DFT results

compound	symmetry	system	method	result
orthorhombic Bi2O2(TeO3)	Aem2	scheme: MBD-FI, parts: layers	HSE06 without dispersion (on r2SCAN+rVV10's structures)	HSE06 interlayer binding energy without van der Waals correction 11.0 meV Å⁻²
orthorhombic Y3Zn4Si4	Immm	-	r2SCAN	average energy of a set of vacancies -0.14 eV
cubic LiMg2Ga	Fm-3m	-	r2SCAN	incompressibility 45 GPa
ZrTi4Be5	P4/mmm	-	r2SCAN	modulus of rigidity (G) 80 GPa; Young modulus 197 GPa